Calculated properties

Compound & Symmetry & Case & Method & Remark & Result \\
\hline
AuPt$_{5}$ & P4/mmm & - & DFT (PBEsol) & - & E$_{f}$ 0.02 eV atom⁻¹ \\
Ti$_{2}$PbSnO$_{6}$ & Amm2 & - & DFT (PBEsol) & - & softest optical mode frequency at q = 0 (negative if unstable) 20.16 1/cm \\
Cs3Rb3Bi2 & P3m1 & +1.6% biaxial strain in the (0001) plane & HSE06 hybrid DFT & - & a-axis lattice constant 6.661 Å; unit-cell parameter c 11.89 Å; calculated density 3.899 g/cc; mean NN distance 3.894 Å; min. Cs–1NN distance 3.923 Å; largest Cs–ligand distance in the first coordination shell 4.362 Å \\
Ag$_{2}$Pt$_{5}$Zr & I4/mmm & in the ZrPt$_{5}$Cu$_{2}$ lattice & r2SCAN meta-GGA & - & second-order elastic constant C$_{33}$ 369.9 GPa; second-order elastic constant C$_{44}$ 163.9 GPa; polycrystalline Poisson's ratio ν (Hill average) 0.366; polycrystalline longitudinal sound velocity 4.901 km/s; polycrystalline transverse sound velocity 2.252 km/s; Debye temperature from elastic constants 307.2 K \\
C$_{18}$H$_{10}$S$_{4}$ & P$\bar{1}$ & - & r2SCAN+D3(BJ) & - & electron effective mass m* 2.19 m₀ \\
In$_{2}$Cu$_{2}$PtCoZr$_{2}$ & P$\bar{4}$m2 & - & HISS & - & D(E) averaged from about 0.2 eV below to about 0.2 eV above E$_{F}$ 0.167 states/eV per atom; spin polarisation near the Fermi level -6.67 %; largest local magnetic moment (spin contribution) 1.957 μ_B \\
PdGeS & Pca2$_{1}$ & biaxial ε$_{∥}$ = -0.75%, (010) plane & HSE06 hybrid DFT & - & computed electronic band gap 0.58 eV \\
HfGd$_{3}$O & P$\bar{4}$m2 & - & DFT (PBEsol) & - & bulk modulus K 82 GPa \\
AlBa$_{4}$ & I4/m & in the Ba$_{4}$Ga lattice & r2SCAN+SOC & - & D(E) averaged from about 0.2 eV below to about 0.2 eV above E$_{F}$ 0.856 states/eV per atom \\
Cu$_{3}$Se$_{2}$ & R32 & 4 GPa & DFT-LDA & - & computed electronic band gap 0.00 eV \\
AlAgSr & P$\bar{6}$2m & - & r2SCAN+SOC & - & E$_{f}$ -0.25 eV atom⁻¹ \\
AlRb$_{3}$F$_{6}$ & I4/mmm & in the Cs$_{3}$AlF$_{6}$ lattice & DFT (PBEsol) & doubtful & hole effective mass m$_{h}$* harmonically averaged over directions 7.056 m₀ \\